First-principles data

We ran ωB97M-V//ωB97X-D3(BJ) on the gas-phase dissociation GeMe3(tBu) → GeMe3 + tBu (remark: not checked against measurements) and found that its bond dissociation energy at 0 K is 3.08 eV.
When [Zn(NH3)2(H2O)4]²⁺(aq) (oct., spin mult. 1) is calculated with ωB97M-V/SMD//B3LYP-D4 with no outer waters, the HOMO energy is -11.000 eV, the LUMO energy (may be a diffuse state) is 0.437 eV, the continuum solvation energy is -857.1 kJ/mol and the dipole moment (about the center of mass) is 4.73 D.
We ran PW6B95-D3(BJ)//ωB97X-D3(BJ) on the reactant adduct in the vapor-phase protolysis step TiF4 + CH3OH → Ti(CH3O)F3 + HF (singlet state) (remark: not checked against measurements) and found that its enthalpy at 298 K relative to the separated reactants is -56.5 kJ/mol.
We ran LC-ωPBE-D3(BJ)/SMD//B3LYP-D4 on the aqueous reaction SiH(OH)2-NHSiH3 + OH⁻ (Si–N scission, SiN_x cluster model) (3 additional explicit H₂O, etchant at 1 mol L⁻¹, associative reaction path) (remark: this method missed its lab check; the change with temperature is unreliable; ωB97M-V's Si-N barriers are far below those from measured etch rates) and found that its log10 of the Eyring rate per bond in s⁻¹ (80 °C, 1 mol/L of etchant) is 4.3.
We ran r²SCAN on an O atom (bonded to 2 In and 2 Zn; 2.66 Å from the defect) at interstitial H (charge +1; as a hydroxyl; nearest metals Zn at 2.4 Å, In at 2.5 Å, In at 2.6 Å, In at 2.7 Å and In at 2.7 Å) in amorphous InGaZnO_x (In/Ga/Zn molar ratio 4/1/1) (remark: such values missed their lab check; a learned potential made the glass) and found that its quadrupole coupling C_Q of ¹⁷O is 2.45 MHz and its field-gradient asymmetry η is 0.41.
When off-center P on the Mo site in MoSi2 (moly disilicide) (I4/mmm, no. 139) is calculated with r2SCAN + defect scattering theory (remark: not checked against measurements; only the initial slope, as a whole at.% may add far less), the residual resistivity in the dilute limit (averaged over directions) is 172 μΩ cm per at.%, the residual resistivity in the dilute limit (along a) is 195 μΩ cm per at.% and the residual resistivity in the dilute limit (along c) is 125 μΩ cm per at.%.
When the gas-phase DEA reaction RhO(OH) + e⁻ → Rh(OH) + O⁻ is calculated with PBE0-D3(BJ)//ωB97X-D3(BJ) (remark: not checked against measurements), the thermochemical threshold energy at 0 K is 2.72 eV.
We ran LAK ΔSCF on r2SCAN geometries on an O atom (neighbours Ga at 1.82 Å (which has 4 O), Ga at 1.87 Å (5 O), Ga at 2.10 Å (5 O); 2.42 Å from the defect) at an O vacancy holding one H (charge -1; as H on metal; the missing O was bonded to 4 Ga; nearest metals Ga at 1.7 Å, Ga at 2.0 Å, Ga at 2.2 Å, Ga at 2.2 Å and Ga at 3.3 Å) in amorphous In-Ga oxide (In:Ga = 1:2) (remark: not checked against measurements; a learned potential made the glass; it may ionize in a larger cell; metals trap two of the electrons, and in HSE06 such forms are almost never as stable as charge +1; without the cell's charged background, about 0.2 eV higher per unit of positive charge) and found that its core-level O 1s binding-energy shift (relative to its element's mean in the defect-free film) is 0.06 eV.
When interstitial Al in MgO (Fm-3m) (charge +3) is calculated with PBEsol, the distance from Al to O (the 4 nearest O) is 1.73 Å, the stretching force constant between Al and O (the 4 nearest O) is 18.6 eV/Å², the distance from Al to Mg (the 4 nearest Mg) is 2.32 Å and the stretching force constant between Al and Mg (the 4 nearest Mg) is 9.7 eV/Å².
We ran PBE0-D3(BJ)/SMD//B3LYP-D4 on the aqueous oxidation of the Si-C bond of Si(OH)3-CH3 (a cluster model of a low-k organosilicate) by HO2⁻ (stepwise oxidation mechanism, 3 additional explicit waters, etchant concentration 1 mol/L) (remark: this method missed its lab check) and found that its Gibbs energy of the reactant complex relative to the separated reactants (25 °C) is -12.8 kJ/mol, its Gibbs energy of the first transition state relative to the separated reactants (Si-O forms, 25 °C) is 39.3 kJ/mol, its Gibbs energy of the intermediate relative to the separated reactants (adduct, 25 °C) is 32.7 kJ/mol, its Gibbs energy of the second transition state relative to the separated reactants (C-O forms, Si-C breaks, O-O breaks and H transfer, 25 °C) is 101.6 kJ/mol and its Gibbs energy of the product complex relative to the separated reactants (25 °C) is -327.9 kJ/mol.
We ran transition-state theory on HSE06-D3(BJ)//r2SCAN+rVV10 on the reaction O-H* + O-Si(SiCl3)Cl2* → (O)2Si(SiCl3)Cl* + HCl (later ligand exchange; following O-H* + Si2Cl6 → O-Si(SiCl3)Cl2* + HCl; the grafted Si is bonded to one O of the surface; SiCl3 = trichlorosilyl) on amorphous SiO2 with an areal OH density of 4.1 groups/nm² (lateral cell area of 1.45 nm²) (remark: r2SCAN+rVV10 missed its lab check on barriers; may be largely strain; one patch of a glass that a learned potential made) and found that its log10 of the rate constant of crossing the barrier in s⁻¹ (100 °C) is -12.1, its log10 of the rate constant of crossing the barrier in s⁻¹ (200 °C) is -7.1, its log10 of the rate constant of crossing the barrier in s⁻¹ (300 °C) is -3.8 and its log10 of the rate constant of crossing the barrier in s⁻¹ (400 °C) is -1.5.
When the dissociative attachment process e + MoH2F2 → F + MoH2F⁻ in the gas phase is calculated with CCSD(T)//ωB97X-D3(BJ) (remark: not checked against measurements; a ground state's spin is unsure), the thermochemical threshold energy at 0 K is 3.86 eV.
When the ionizing electron–BF(OH2) collision producing BF + H2O⁺ + 2e in the gas phase is calculated with PBE0-D3(BJ)//ωB97X-D3(BJ) (remark: not checked against measurements; the neutral has a lower form), the thermochemical threshold energy at 0 K is 12.47 eV.
We ran r2SCAN+rVV10 on the reaction [C5H14NSi]* + Hf(NMe2)4 → NMe2* + [C5H14NSi]Hf(NMe2)3* (Hf(NMe2)4 = tetrakis(dimethylamido)hafnium) at a full inhibitor layer of (dimethylamino)trimethylsilane (bound by SiMe3(NMe2) → SiC5H14N* + ½ H2; 2.0 per nm²) on Mo (110), bare (slab cell with a surface area of 1.54 nm²) (remark: not checked against measurements) and found that its transition-state energy (relative to the separated reactants) is 1.77 eV, its activation barrier (from the adsorbed state) is 2.41 eV and its reaction energy (from the separated reactants to the adsorbed products) is -0.15 eV.
We ran r2SCAN ΔSCF on an In atom (with a share of the trapped electrons; neighbours O at 2.13, 2.15, 2.19, 2.22 and 2.46 Å; nearest metal Ga at 2.62 Å; 3.14 Å from the defect) at interstitial H (charge -1; as a hydroxyl; nearest metals Ga at 2.4 Å, Zn at 2.5 Å, In at 2.5 Å, Zn at 3.0 Å and In at 3.0 Å) in low-density amorphous InGaZnO4 (4.75 g/cm³) (remark: not checked against measurements; a learned potential made the glass; it may ionize in a larger cell; metals trap two of the electrons, and in HSE06 such forms are almost never as stable as charge +1; without the cell's charged background, about 0.2 eV higher per unit of positive charge) and found that its core-level In 3d binding-energy shift (relative to its element's mean in the defect-free film) is -0.78 eV.
When AlH2(hfac) adsorbed on Al-terminated θ-CuAl2(001) (hfac: hexafluoroacetylacetonate) is calculated with detailed balance with unit sticking on rev-vdW-DF2 (remark: this method missed its lab check on binding energies), the log10 of the desorption rate constant in s⁻¹ (200 °C) is -9.3, the log10 of the desorption rate constant in s⁻¹ (300 °C) is -4.4 and the log10 of the desorption rate constant in s⁻¹ (400 °C) is -0.9.
We ran r2SCAN-D4//ωB97X-D3(BJ) on the gas-phase dissociative electron attachment e⁻ + SiMe3(vinyl) → SiMe2(vinyl)⁻ + CH3 (remark: not checked against measurements) and found that its thermochemical threshold energy at 0 K is 2.65 eV.
We ran rev-vdW-DF2//r2SCAN+rVV10 on the reaction [C2H3O2]* + Ru(tmm)(CO)3 → [C2H3O2]Ru(tmm)(CO)2* + CO (Ru(tmm)(CO)3 = tricarbonyl(trimethylenemethane)ruthenium) at a full inhibitor layer of acetic acid (bound by AcOH → C2H3O2* + ½ H2; 7.4 per nm²), less one molecule per cell, on W (110), bare (slab cell with a surface area of 1.48 nm²) (remark: not checked against measurements; a lower path may exist; an unconfirmed saddle) and found that its transition-state energy (relative to the separated reactants) is 2.20 eV and its activation barrier (from the adsorbed state) is 2.45 eV.
When an O atom (neighbours Zn at 1.93 Å (which has 4 O), Zn at 1.98 Å (4 O), Zn at 2.00 Å (4 O), In at 2.11 Å (5 O); 2.29 Å from the defect) at an O vacancy (charge +2; the missing O was bonded to 1 Ga and 3 Zn; nearest metals Ga at 1.8 Å, Zn at 2.0 Å, Zn at 2.2 Å, Zn at 2.7 Å and In at 3.6 Å) in amorphous InGaZnO_x (In/Ga/Zn molar ratio 2/1/2) (broadening = 1 eV, energy calibrated to expt. ZnO peak) is calculated with LAK with a full core hole on r2SCAN geometries (remark: such values missed their lab check; a learned potential made the glass), the onset of the O K-edge absorption (where the cross-section reaches 0.25 Mb) is 531.88 eV, the centroid of the O K-edge absorption (over 528 to 548 eV) is 538.31 eV, the peak energy of the O K-edge absorption (1st of 2 peaks) is 533.7 eV and the peak energy of the O K-edge absorption (2nd of 2 peaks) is 537.0 eV.
When the reaction NH3* → NH2* + H* on Al/Ir-terminated IrAl(110) is calculated with optB88-vdW//rev-vdW-DF2 (remark: not checked against measurements), the reaction energy (each species adsorbed separately) is -0.24 eV.
We ran LDA on a Ruddlesden-Popper Sr2TiO4 supercell (4 f.u.) in which Hf replaces 1 of the Ti atoms (cell and ions fully relaxed at 0 GPa, P4/m, Ruddlesden-Popper prototype axes ordered a ≤ b) (remark: not checked against measurements) and found that its lattice constant a is 3.868 Å, its lattice constant b is 3.868 Å, its lattice constant c is 12.530 Å, its volume per formula unit is 93.74 Å³ and its mean bond angle at the anions that join octahedra is 170.8 degrees.
We ran r2SCAN+rVV10//rev-vdW-DF2 on the reaction RhCp(CO)2* + O* → RhCp(CO)* + CO2* on Rh(111) precovered with 5.1 O per nm² (lateral cell area: 1.57 nm²) (remark: the same calculation in rev-vdW-DF2 missed its lab check on clean surfaces' barriers; the barrier may be too high, as the path starts above the reactants' lowest state; the slab's lower magnetic state isn't used; the clean surface's cell may differ in width) and found that its energy of the transition state less that on the clean surface, both relative to the gas is 1.02 eV.
We ran scalar-relativistic r2SCAN on an isolated pair of neutral Pd and Ta atoms (lowest electronic state found, relative to the separate atoms) (remark: not checked against measurements) and found that its interaction energy (0.4 Å apart) is 7572.6 eV, its interaction energy (0.45 Å apart) is 5244.0 eV, its interaction energy (0.5 Å apart) is 3689.4 eV, its interaction energy (0.6 Å apart) is 1971.9 eV, its interaction energy (0.7 Å apart) is 1122.0 eV and its interaction energy (0.8 Å apart) is 651.1 eV.
We ran ωB97M-V//PBE0-D3(BJ) on the gas-phase reaction In(NEt2)3 + H2O → In(NEt2)2(OH) + HNEt2 (remark: not checked against measurements; the saddle lies below the separated products; the reactants first form a complex; the barrier from the reactants' complex may be much higher) and found that its activation enthalpy at 298 K (one step, from separated reactants) is -53.2 kJ/mol, its Gibbs energy of activation at 298 K and 1 bar (one step, from separated reactants) is -2 kJ/mol, its Gibbs energy of activation at 500 K and 1 bar (one step, from separated reactants) is 32 kJ/mol and its Gibbs energy of activation at 700 K and 1 bar (one step, from separated reactants) is 65 kJ/mol.
We ran r²SCAN on H_i in beta-trisilicon tetranitride (P63/m, no. 176) (total magnetization (μB): 0 for q = +1, 1 for q = 0, metastable minimum for q = 0) (remark: one charge is never the lowest (negative U); such values missed their lab check) and found that its relaxation energy (charge +1, from the geometry of charge 0) is 1.82 eV, its Huang Rhys factor (charge +1, from the geometry of charge 0) is 30, its effective phonon energy (charge +1, along the +1/0 configuration coordinate) is 57 meV, its effective phonon energy (charge 0, along the +1/0 configuration coordinate) is 49 meV and its emission width at 0 K (hole capture at charge 0) is 0.86 eV.
When an isolated pair of neutral Co and Lu atoms (lowest electronic state found, relative to the separate atoms) is calculated with scalar-relativistic Hartree-Fock (remark: not checked against measurements), the interaction energy (0.7 Å apart) is 672.4 eV, the interaction energy (0.8 Å apart) is 371.9 eV, the interaction energy (0.9 Å apart) is 213.3 eV, the interaction energy (1 Å apart) is 127.1 eV, the interaction energy (1.1 Å apart) is 77.87 eV and the interaction energy (1.2 Å apart) is 48.69 eV.
We ran LDA on ZrO2, tetragonal, S.G. P42/nmc, cation sites 3.12% In and 3.12% Nb (no applied stress, one SQS realization with cell contents Zr30InNbO64) (remark: the same calculation in r2SCAN+rVV10 missed its lab check) and found that its energy relative to the polar Pca21 phase is 12.4 meV per formula unit.
We ran HSE06 on an Al atom (bonded to 3 O at 1.79 to 1.84 Å and 1 Al at 2.62 Å; 1.5 Å from the defect's centre; 4.7 Å into the amorphous Al2O3 from the interface) at an O vacancy (charge 0; 5.2 Å into the amorphous Al2O3 from the interface) in a stack of a-ZrO2/a-Al2O3 stack (remark: one small model of the interface) and found that its intrinsic-atomic-orbital (IAO) charge of Al (ground state) is 0.87 e.
We ran r2SCAN+rVV10//rev-vdW-DF2 on SiCl3CH3* dissociation to CH3* and SiCl3* on the Si termination of ZrSi2(021) (c < a < b setting) (remark: the same calculation in rev-vdW-DF2 missed its lab check) and found that its activation barrier from the adsorbed reactant is 1.86 eV and its energy of the transition state relative to the gas-phase reactant is 1.45 eV.
When the gas-phase dissociative electron attachment e⁻ + InH2(tBu) → InH2⁻ + tBu is calculated with ωB97M-V//ωB97X-D3(BJ) (remark: not checked against measurements), the thermochemical threshold energy at 0 K is 0.85 eV.
We ran r²SCAN on Sn_Y in YAl3N4 (Cm, no. 8) (ordered alloy) (remark: this charge state isn't settled) and found that its distance from the Sn atom to its nearest neighbour, N (charge 0) is 2.08 Å and its displacement of the Sn atom from the lattice site (charge 0) is 0.23 Å.
When Pd on Sc's site in Al3Sc (Pm-3m) is calculated with LAK + defect scattering theory (remark: not checked against measurements), the residual resistivity in the dilute limit is 21.9 μΩ cm per at.%.